We ran rev-vdW-DF2 on PbInS3 (C2/m, no. 12) and found that its heat of formation is -0.27 eV/atom. When Co3Ni2Si5 (P4/mmm) is calculated with hybrid DFT (HSE06), the lowest optical phonon frequency at Γ (imaginary shown as negative) is 65.39 cm⁻¹.